Computed values

DFT (LDA) predicts that ordered VI$_{0.25}$Br$_{1.75}$ in P3m1 (remark: not the ground state; doubtful: it includes the strain energy of another functional's geometry) has a mixing enthalpy with respect to P$\bar{3}$m1 VI$_{2}$ and P$\bar{3}$m1 VBr$_{2}$ of 7.169 meV atom⁻¹.